Computed values

r²SCAN run on hafnon (hafnium silicate), point defect Ti_i (remark: this charge state isn't settled) finished: r_min(Ti–O), charge state q = +1 = 2.08 Å